Calculations on F–P bond cleavage in adsorbed PF on Ru(0001), leaving F* and P* with r2SCAN+rVV10//rev-vdW-DF2 (remark: not checked against measurements) yield a reaction energy (each species adsorbed separately) of -0.04 eV.
With rev-vdW-DF2, we obtain for the reaction SiF* → F* + Si* on Mo(110) (remark: not checked against measurements) a reaction energy (each species adsorbed separately) of 0.21 eV.